orthorhombic intermetallic FeSn₂ (space group Fmmm, no. 69) | BEEF-vdW | net spin moment: 0.00 μ_B/atom
ε-Ti₂N (space group P4₂/mnm, no. 136), +1.2% biaxial strain parallel to (100) | r2SCAN+D3(BJ) | average DOS within approximately ±0.2 eV of the Fermi level: 0.454 states/eV per atom | strain energy Es: 3.778 meV per atom | mean biaxial stress (tension positive): 4.213 GPa
monoclinic AsOF (space group Cc, no. 9), +3% biaxial strain parallel to (100) | r2SCAN+D3(BJ) | conduction-band effective mass: 0.89 m0
SrAgBi (space group P-6m2) | WC | average DOS within approximately ±0.2 eV of the Fermi level: 0.264 states/eV per atom | Fermi-surface average of vF: 3.951 10⁵ m/s
rhombohedral barium lithium antimonide (BaLi₄Sb₂) (space group R3̄m, no. 166), under +6.75% shear between [0001] and [112̄0] | TASK | median optical transition energy: 4.810 eV
hexagonal niobium chromium boride (Nb₂CrB₆) (space group P6/mmm, no. 191) | PBEsol (remark: without LO-TO splitting) | maximum zone-center phonon frequency (no LO-TO splitting): 964 cm⁻¹
tetragonal Sn₄CdS₄Te (space group I4/m, no. 87) | LDA (remark: doubtful: it includes the strain energy of another functional's geometry) | formation energy: -0.47 eV per atom
orthorhombic potassium palladium selenide (K₂PdSe₂) (space group Cmc2₁, no. 36) | PBEsol | absorption edge at α = 10 μm⁻¹: 1.745 eV | refractive index at 589 nm: 3.414 | refractive index at 193 nm: 1.671 | optical constant k at λ = 193 nm: 1.154